Simulation summary

low-density a-InGaZnO4 (ρ = 5.24 g/cm³), O atom (neighbours Ga at 1.84 Å (which has 3 O), Ga at 1.88 Å (4 O), Zn at 2.06 Å (4 O); 2.85 Å from the defect) at an O vacancy (charge +1; the missing O was bonded to 1 Ga and 2 Zn; nearest metals Ga at 1.8 Å, Zn at 2.0 Å, Zn at 2.2 Å, Zn at 3.0 Å and Ga at 3.6 Å) | HSE06 on r²SCAN geometries (remark: not checked against measurements; a learned potential made the glass; this form is never the stable one in HSE06) | Fermi contact coupling A_iso of ¹⁷O: -59.1 MHz | ¹⁷O hyperfine coupling Axx (smallest-magnitude principal value): -52.4 MHz | ¹⁷O HFC tensor principal value of intermediate magnitude: -52.9 MHz | largest-magnitude ¹⁷O A-tensor principal component: -71.9 MHz